DFT results

We ran HISS on a Ni atom occupying a Co lattice site (14-fold site) in Co5Al6 (C2/m) (1 in 15) and found that its density of states within about 0.4 eV of the Fermi level is 0.237 states/eV per atom.

When a neutral Ga antisite on the Ni site in Ca3Ni2Ga3 (P-1) (32-atom cell) is calculated with r²SCAN+rVV10, the density of states within about 0.4 eV of the Fermi level is 0.490 states/eV per atom.

We ran HSE06 hybrid DFT on a S atom occupying a B lattice site (6-fold site) in Ru2B3 (P63/mmc) (1 in 24) and found that its density of states within about 0.4 eV of the Fermi level is 0.155 states/eV per atom.

We ran rVV10 on an As atom occupying a S lattice site (site 6 of 8) in Ta2WMoS8 (P3m1) (1 in 32) and found that its density of states within about 0.4 eV of the Fermi level is 0.442 states/eV per atom.